DFT results

When KLiBaH4 [I4mm] is calculated with DFT-HSE06, the calculated energy gap is 3.86 eV.